| Compound | Case | Theory | Transition-state Bader charge of the reacting Co atom [e] | Transition-state Bader charge of the reacting C atom [e] |
|---|---|---|---|---|
| Cu(111) surface, no adsorbates or surface termination groups | reaction CCTBA → CO* + C11H10Co2O5* (dissociative adsorption), surface supercell of 0.88 nm² | r2SCAN+rVV10 | 0.58 | 0.67 |